DFT results

Compound  Symmetry  System  Method  Remark  Result
Co(CO)₂ on the Co/Si-terminated (110) surface of CoSi₂  -  -  r2SCAN+rVV10//rev-vdW-DF2  the same calculation in rev-vdW-DF2 missed its lab check; some starts fell apart, so it may be short-lived  E_f (vs. Co(s), CH₄(g), H₂O(g), H₂(g)) 2.98 eV
indium gallium zinc oxide  P2/m, No. 10  (v_Zn + Al_Zn) complex, Ga and Zn ordered in rows, charge 0, spin 1/2, about C1 symmetry, nucleus: O with 2 Ga at 1.87 to 2.17 Å and 2 Zn at 2.04 Å, 2.49 Å from the atom with the most spin  DFT-HSE06  this charge is never the stable one  net p-electron spin within the atom's projector augmented-wave sphere 0.087 electrons
vacuum-separated ZrO₂ (111) slab containing 2 cation planes and constructed from the nonpolar orthorhombic structure (space group Pbcn)  -  indexed on a 5.0 × 5.6 × 5.2 Å cell, bare  HSE06 on r2SCAN+rVV10 geometries  this method missed its lab check; the Pbcn crystal isn't quite a minimum; it may have no barrier to the lower form; only metastable; the k-mesh can miss a band edge  ionization energy from the bulk VBM averaged over both surfaces 7.98 eV
CH₂C on the Al/Co-terminated (110) surface of CoAl  -  -  RPBE//rev-vdW-DF2  the same calculation in rev-vdW-DF2 missed its lab check  formation energy w.r.t. CH₄(g) + H₂(g) 2.39 eV
monoclinic HfO2  P21/c  F on O's site, threefold O site, charge +1  DFT-PBEsol  -  smallest eigenvalue of the on-site force-constant matrix of F 3.0 eV/Å²; F self-force constant in the principal direction of intermediate stiffness 8.4 eV/Å²; maximum principal value of the onsite force-constant tensor Φ_ii of the fluorine atom 15.3 eV/Å²
SnNi₂Y₂  Immm, No. 71  r2SCAN structure, axes a < b < c  r2SCAN with spin–orbit coupling  -  a-axis ρ₀λ figure of merit in the constant-mean-free-path approximation 13.9 ×10⁻¹⁶ Ω m²; (ρ₀λ)_b, constant mean free path 21.7 ×10⁻¹⁶ Ω m²; product of bulk resistivity and electron mean free path for current along c, with constant mean free path 14.5 ×10⁻¹⁶ Ω m²; ρ_0λ from the directionally averaged conductivity in the constant-mean-free-path approximation 16.1 ×10⁻¹⁶ Ω m²
B-ditantalum pentoxide  -  Crᵢ, with the pure elements as reservoirs  DFT-HSE06  a lower state may be missing; a hybrid suits this metal reservoir poorly; not checked against measurements  formation energy E_f of the defect with charge 0 for a Fermi level at the top of the valence band 1.84 eV
oxygen interstitial (O_i) in a-In-Ga-Zn-O with In:Ga:Zn = 1:3:2  -  at a site where it rests at charge 0 as a peroxide ion, with O bonded to Ga at 1.87 Å, Zn at 2.13 Å, In at 2.46 Å, and O bonded to In at 2.18 Å, In at 2.26 Å  DFT-HSE06  a learned potential made the glass; not checked against measurements, and a related check on crystals missed; a single hole may be bound too weakly; one site in one model  (0/1-) charge transition level below the CBM 0.83 eV; (1-/2-) charge transition level below the CBM 1.54 eV; (0/1-) charge transition level above the VBM 2.01 eV; (1-/2-) charge transition level above the VBM 1.29 eV
Si(100)-(2×1), with one H on each dimer atom  -  etch step (*Si)2SiCl2 → the surface without it + SiCl2(g) (SiCl2 leaving; once the site has reacted with 1 HCl), 1.18 nm² cell  RPBE//r2SCAN+rVV10  r2SCAN+rVV10 missed its lab check on barriers; a spin crossing wasn't calculated; the saddle may be that of another motion  maximum energy climb along the path through desorption, from any state to a later one 2.25 eV
hexagonal PbPt  -  -  DFT-HSE06  not checked against measurements  a-axis ρ₀λ figure of merit in the constant-mean-free-path approximation 8.57 ×10⁻¹⁶ Ω m²; product of bulk resistivity and electron mean free path for current along c, with constant mean free path 18.7 ×10⁻¹⁶ Ω m²; directionally averaged resistivity–mean free path product, constant-λ approximation 10.5 ×10⁻¹⁶ Ω m²
dissociation of adsorbed CCHCHC(O)CHC into adsorbed CCHC(O)CHCC and H on Mo(110)  -  -  harmonic transition-state theory on r2SCAN+rVV10//rev-vdW-DF2  the same calculation in rev-vdW-DF2 missed its lab check on barriers  log10 of the forward rate constant in s⁻¹ at 200 °C 5.3; log10 of the forward rate constant in s⁻¹ at 300 °C 6.7; log10 of the forward rate constant in s⁻¹ at 400 °C 7.7; common logarithm of the rate constant of the back reaction in s⁻¹ per site, at 300 °C and unit coverages 4.1
titanium disilicide  Fddd, No. 70  Si-site O at a (001) planar stacking fault (SF), with a shift of 1/4[110], axes b < a < c  RPBE on r2SCAN geometries  not checked against measurements; the reference site may not be converged; a lower structure may be missing  ΔE_seg (site adjacent to the fault plane, nearest position, negative = segregation favored) -0.192 eV
isolated Co adatom on strained Ta(110) (in-plane ε_xx = ε_yy = −1.5%)  -  -  RPBE  the same calculation in r2SCAN+rVV10 missed its lab check on metal adatoms; functionals disagree on its spin  adsorption energy relative to the free atom (negative = bound) -4.398 eV
Nb_Hf point defect in suspended monolayer 1T-HfS₂  -  -  r2SCAN+rVV10  such values missed their lab check  (1+/0) charge transition level above the VBM 0.82 eV; (1+/0) charge transition level below the CBM 0.80 eV; (+1/0) charge transition level relative to the vacuum level -5.89 eV; (0/1-) charge transition level above the VBM 1.38 eV; (0/1-) charge transition level below the CBM 0.25 eV; (0/-1) charge transition level relative to the vacuum level -5.33 eV
gas-phase reaction Cu(NEt2) → Cu(NHEt) + C2H4  -  -  transition-state theory on CCSD(T)//PBE0-D3(BJ)  not checked against measurements  log10 of the first-order rate coefficient at the high-pressure limit, in s⁻¹, at 200 °C -11.5; log10 of the first-order rate coefficient at the high-pressure limit, in s⁻¹, at 300 °C -7.1; log10 of the first-order rate coefficient at the high-pressure limit, in s⁻¹, at 400 °C -4.0
an O vacancy near the interface of SiO2 on Si0.75Ge0.25(001) strained to Si  -  2.0 Å into the amorphous SiO2 from interface 1, total charge 0, reaction: Si-Si + H2 → Si-H + H-Si  DFT-HSE06  one path at one site in one model; may include a change elsewhere in the stack; not checked against measurements  apparent reaction barrier measured from the isolated neutral site and gaseous H₂ 2.12 eV; relative energy of the final state (zero: separated neutral site and H₂ gas molecule) -0.36 eV
gas-phase ion-pair formation e⁻ + InMeCl2 → InCl2⁻ + CH3⁺ + e⁻  -  -  r2SCAN-D4//ωB97X-D3(BJ)  not checked against measurements  thermodynamic threshold (T = 0 K) 9.36 eV
C54 TiSi2(001) / 7.7 F atoms per nm² / bcc Mo(110) junction  -  listed from the bottom up, matched at 4:11 surface cells, strained by up to 2%, each crystal's close-packed rows turned from the last one's by 13°, with a the shortest axis and c the longest  PBEsol + Landauer transport  the same calculation in r2SCAN missed its lab check on sharp joins of pure metals; an idealized interface; a lower structure may exist  specific resistance 3.77 fΩ m²; average electron backscattering probability at the interface for incidence from the lower TiSi₂ 63.3 %; average electron reflection coefficient, incident from the top Mo 83.6 %; area-normalised Landauer conductance, G/A 0.1950 ×10¹⁵ S/m²
clean Cu(111)  -  tricarbonyl(trimethylenemethane)ruthenium adsorbed on a full inhibitor layer of 2,2,6,6-tetramethyl-3,5-heptanedione (enol) (bound by Hthd → C11H19O2* + ½ H2; 1.3 per nm²), 1.48 nm² cell  optB88-vdW//r2SCAN+rVV10  not checked against measurements; the inhibitors move aside, over an unknown barrier  molecular adsorption energy (negative if bound) -0.29 eV
tetraboron carbide  Cm, No. 8  Naᵢ  DFT-HSE06  a lower state may be missing; the carriers may be the host's own; a further charge may be stable; this method missed its lab check  only stable charge state 1 e
platinum(IV) fluoride  Fdd2, No. 43  -  RPBE//rev-vdW-DF2  not checked against measurements; has imaginary modes  harmonic formation enthalpy at 298 K relative to solid Pt and gaseous F₂ at 1 bar -1.127 eV per atom
HNMe2 adsorbed on bare bixbyite Y2O3(111)  -  coverage 0.52 per nm², intact  r2SCAN+rVV10  -  adsorbate charge state from Bader charge analysis (net charge, electron gain negative) 0.00 e; vacuum level shift upon adsorption -0.32 eV
gaseous MnO(OH)2⁻  -  anion of: dihydroxooxomanganese  ωB97M-V//ωB97X-D3(BJ)  -  ground-state multiplicity 5
gas-phase dissociation SiH(NEt2)2⁺ → Si(NEt2)2 + H⁺  -  -  ωB97M-V//ωB97X-D3(BJ)  not checked against measurements  0 K dissociation energy 10.13 eV